First-principles data

a-InGaZnO4 at a low density of 5.24 g/cm³, In atom (neighbours O at 2.02, 2.05, 2.06 and 2.14 Å; nearest metal Zn at 3.15 Å; 2.72 Å from the defect) at interstitial H (charge 0; as H on metal; nearest metals Zn at 1.8 Å, In at 2.4 Å, Zn at 2.6 Å, In at 2.7 Å and Zn at 2.8 Å) by LAK on r2SCAN geometries (remark: a learned potential made the glass; the structure isn't a minimum in HSE06; the isotropic part lacks core polarization; this form is never the stable one in HSE06) → ¹¹⁵In isotropic hyperfine coupling constant -107 MHz, principal value of A(¹¹⁵In) with the smallest magnitude -104 MHz, A_mid(¹¹⁵In) (hyperfine principal value of intermediate magnitude) -107 MHz, ¹¹⁵In A-tensor principal value (largest by absolute value) -109 MHz